B1 LiCl, (001) facet, 15.4-Å-thick slab by HSE06@PBE -> calculated minimum direct band gap 7.143 eV [observed: bulk LiCl (Fm-3m): band gap 9.33 eV]